We ran DFT (PBEsol) on monoclinic Ba$_2$O$_6$PbSn (C2/m, monoclinic) (remark: doubtful) and found that its hole eff. mass (directional harmonic avg.) is 1.609 m₀.
We ran r2SCAN meta-GGA on AlLa (Pm-3m) (on the lattice of MgLa) and found that its EPC constant λ is 0.235 and its electronic MFP λ$_e$ (T = 300 K) is 12.23 nm.
We ran DFT (PBEsol) on orthorhombic Bi$_2$Os (Pnnm, orthorhombic) and found that its V/N is 23.8 Å³/atom.
We ran HSE06 hybrid DFT on M-O$_4$TaY (+1% [100] uniaxial strain) and found that its d$_{max}$ from O to its first coordination shell is 1.935 Å and its avg. transverse strain ε$_T$ is -0.312 %.